Calculated properties

## rock salt neodymium monoselenide (#225)
r2SCAN+rVV10 results
average interband ε₂ between 800 and 2500 nm: 1.2

## hexagonal MgCu$_{5}$ (#189)
r2SCAN meta-GGA results
Cu 3d orbital occupancy per atom: 9.8
band center ε_3d − E$_{F}$ of occupied Cu states: -3.09 eV

## hexagonal Ba$_{4}$Sb$_{2}$O$_{9}$ (#176)
r2SCAN shifted to the HSE06 gap results
optical absorption edge at 1 μm⁻¹ (direct transitions only): 5.33 eV
calculated absorption edge offset above E$_{g}$: 0.42 eV
optical absorption edge at 10 μm⁻¹ (direct transitions only): 5.99 eV
α$_{direct}$ at λ = 589 nm: 0.00 per μm
ideal PCE at 0.5 μm absorber thickness (direct transitions only): 0.0 %

## VRhAs (Pnma)
r2SCAN meta-GGA results
EFG V$_{zz}$ (V): 2.14 ×10²¹ V/m²
EFG asymmetry parameter η at the V site: 0.55
magnitude of the V quadrupole coupling constant: 2.69 MHz
highest-frequency V NQR line: 0.558 MHz
EFG V$_{zz}$ (Rh): 0.67 ×10²¹ V/m²
EFG asymmetry parameter η at the Rh site: 0.85

## Ag12Au3In (P4/mmm)
r2SCAN meta-GGA results
real part ε$_{1}$ of the complex permittivity for 633 nm light: -19
absorptive part ε$_{2}$ of the complex permittivity for 633 nm light: 4.9

## trigonal PtRhSbO$_{6}$ (#163)
r2SCAN shifted to the HSE06 gap results
long-wavelength refractive index: 2.57
high-frequency dielectric constant ε$_{∞}$: 6.58
n(589 nm): 2.77
double refraction at long wavelengths: 0.124
589 nm birefringence: 0.124
optical absorption edge at 1 μm⁻¹ (direct transitions only): 2.41 eV

## triclinic MgFeP$_{2}$O$_{7}$ (#2)
r2SCAN+U results
average Bader volume of Mg: 5.1 Å³
average Bader volume of Fe: 11.1 Å³
average Bader volume of P: 2.8 Å³
average Bader volume of O: 15.0 Å³

## monoclinic KTiCl$_{4}$ (#15)
r2SCAN+U+rVV10 results
avg. Bader charge (K): 0.88 e
avg. Bader charge (Ti): 1.93 e
avg. Bader charge (Cl): -0.70 e

## Na2Al2TeS3 (C2)
r2SCAN+rVV10 results
ΔE(VB1–VB2): 0.12 eV

## ScRuCu2 (P4/mmm)
r2SCAN meta-GGA results
color coordinate L*: 82
redness (a*): -1
b*: 2
CIELAB chroma: 2

## tetragonal Sc$_{2}$TiMnSi$_{2}$ (#115)
r2SCAN meta-GGA results
average interband ε₂ between 800 and 2500 nm: 27

## tetragonal Ni$_{6}$SnSb (#123)
r2SCAN meta-GGA results
reflectivity at 450 nm: 48 %
reflectivity at 550 nm: 60 %
reflectivity at 633 nm: 67 %
reflectivity at 650 nm: 68 %

## tetragonal Cr$_{4}$MnAl (#123)
r2SCAN meta-GGA results
magnitude of the Al quadrupole coupling constant: 1.15 MHz
highest-frequency Al NQR line: 0.344 MHz

## Ra2GdCu2CoO7 (Pmmm)
r2SCAN+U results
total magnetic moment per atom: 0.00 μ_B/atom

## tetragonal Ba$_{4}$YMg$_{5}$ (#123)
r2SCAN meta-GGA results
total magnetic moment per atom: 0.02 μ_B/atom

## orthorhombic Sc$_{2}$NbRh$_{5}$ (#55)
r2SCAN meta-GGA results
unscreened Drude ħω_p: 3.27 eV
minimum unscreened ħω_p over polarizations: 2.85 eV
lowest plasmon energy: 10.69 eV
total solar absorptance of an opaque surface: 40 %
daylight transmittance of a 10 nm film: 20 %
width of the hyperbolic region: 0.00 eV